Computed values

* lithium thallium mercury telluride LiTlHgTe2 (C2/m, No. 12), (001) facet, thickness t = 9.1 Å: HISS CBM depth below vacuum 3.2 eV
* tantalum niobium oxide TaNbO5 (P21/m, No. 11), (010) facet, thickness t = 7.7 Å: PBEsol CBM depth below vacuum 4.1 eV